First-principles data

With DD-RSH-CAM, we obtain for ordered Ge0.75Si0.25 [#160] a computed maximum bandgap in the neighbourhood of the Fermi energy of 0.879 eV and a computed HOMO-LUMO energy gap ΔE_HL of 0.879 eV.